DFT results

glassy InGaZnO4, O atom (bonded to 2 Ga and 1 Zn; 3.54 Å from the defect) at an O vacancy (charge 0; the missing O was bonded to 1 In and 3 Zn; nearest metals Zn at 1.6 Å, Zn at 1.8 Å, In at 1.9 Å, Zn at 2.5 Å and Ga at 3.3 Å) by r²SCAN (remark: such values missed their lab check; a learned potential made the glass) → ¹⁷O C_Q 4.89 MHz, electric field gradient asymmetry parameter 0.04